{"compound": "niobium carbide", "space_group": "P6₃/mmc", "system": "with the lattice vectors of NbN", "method": "DFT (PBE)", "mean distance to the nearest neighbour [Å]": 2.214, "mean distance from the C site to its 6 nearest neighbours [Å]": 2.214}
{"compound": "Ta4NiAl11", "space_group": "C222", "system": "+2% biaxial strain in the (001) plane, other dimensions held", "method": "DFT (LDA)", "mean distance to the nearest neighbour [Å]": 2.630, "shortest distance from Al to its first shell of neighbours [Å]": 2.534, "longest distance from Al to its first shell of neighbours [Å]": 2.941}
{"compound": "rutile-type iridium oxide", "system": "uniaxial ε_[001] = +2%, ε⊥ = 0", "method": "DFT (PBE)", "mean distance to the nearest neighbour [Å]": 1.991, "shortest distance from O to its first shell of neighbours [Å]": 1.991, "longest distance from O to its first shell of neighbours [Å]": 2.033}
{"compound": "NbWMo₂S₅Se₃", "system": "sheet, under an in-plane biaxial strain of +2%", "method": "DFT (PBE)", "mean distance to the nearest neighbour [Å]": 2.465, "height between the outermost atoms [Å]": 3.428, "shortest distance from Mo to its first shell of neighbours [Å]": 2.429, "longest distance from Mo to its first shell of neighbours [Å]": 2.576}
{"compound": "ordered In₀.₇₅Ga₀.₂₅", "space_group": "Cmmm", "system": "-4.5% (100) biaxial strain, out-of-plane dimension fixed", "method": "DFT (r2SCAN)", "mean distance to the nearest neighbour [Å]": 3.077, "shortest distance from In to its first shell of neighbours [Å]": 3.077, "longest distance from In to its first shell of neighbours [Å]": 3.176}
{"compound": "Bi2FeScO6", "space_group": "R3", "system": "on the lattice of Bi2FeAlO6", "method": "DFT (PBE)", "mean distance to the nearest neighbour [Å]": 2.055, "mean distance from the Sc site to its 6 nearest neighbours [Å]": 2.085}
{"compound": "RuCuAl₄", "space_group": "P4/mmm", "system": "+6.75% [100]/[001] shear strain", "method": "DFT (PBEsol)", "mean distance to the nearest neighbour [Å]": 2.465, "shortest distance from Ru to its first shell of neighbours [Å]": 2.462, "longest distance from Ru to its first shell of neighbours [Å]": 2.699}
{"compound": "FeNi", "space_group": "Pmmn", "system": "with the lattice vectors of PdNi", "method": "DFT (PBEsol)", "mean distance to the nearest neighbour [Å]": 2.550, "mean distance from the Fe site to its 12 nearest neighbours [Å]": 2.626}
{"compound": "CaF2", "space_group": "Fm-3m", "system": "+1% uniaxial strain along [001], other dimensions held", "method": "DFT (PBE)", "mean distance to the nearest neighbour [Å]": 2.396, "shortest distance from Ca to its first shell of neighbours [Å]": 2.396, "longest distance from Ca to its first shell of neighbours [Å]": 2.396}
{"compound": "Sr₂ScTaO₆", "space_group": "P4/mmm", "system": "with the lattice vectors of Sr₂ScVO₆", "method": "DFT (PBEsol)", "mean distance to the nearest neighbour [Å]": 2.086, "mean distance from the Ta site to its 6 nearest neighbours [Å]": 1.952}
{"compound": "ordered GaP₀.₅As₀.₂₅Sb₀.₂₅", "space_group": "Cm", "system": "+2.25% [100]/[010] shear strain", "method": "DFT (PBE)", "mean distance to the nearest neighbour [Å]": 2.433, "shortest distance from As to its first shell of neighbours [Å]": 2.440, "longest distance from As to its first shell of neighbours [Å]": 2.512}
{"compound": "Ba3NP", "space_group": "Pm-3m", "system": "on the lattice of Sr3NP", "method": "DFT (PBEsol)", "mean distance to the nearest neighbour [Å]": 2.715, "mean distance from the Ba site to its 2 nearest neighbours [Å]": 2.508}
{"compound": "ZnHgSeTe", "space_group": "Pmm2", "system": "+1% biaxial strain in the (100) plane, other dimensions held", "method": "DFT (PBE)", "mean distance to the nearest neighbour [Å]": 2.638, "shortest distance from Se to its first shell of neighbours [Å]": 2.556, "longest distance from Se to its first shell of neighbours [Å]": 2.747}
{"compound": "ordered In₀.₅Al₀.₅Sb", "space_group": "R3m", "system": "with the lattice vectors of GaAlSb₂", "method": "DFT (PBE)", "mean distance to the nearest neighbour [Å]": 2.655, "mean distance from the In site to its 4 nearest neighbours [Å]": 2.749}
{"compound": "GaBNAs", "space_group": "P3m1", "system": "with the lattice vectors of GaBNP", "method": "r²SCAN+rVV10", "mean distance to the nearest neighbour [Å]": 2.030, "mean distance from the As site to its 9 nearest neighbours [Å]": 2.687}
{"compound": "In₃B₂As₅", "space_group": "Cm", "system": "with the lattice vectors of Ga₃B₂As₅", "method": "DFT (PBEsol)", "mean distance to the nearest neighbour [Å]": 2.333, "mean distance from the In site to its 4 nearest neighbours [Å]": 2.651}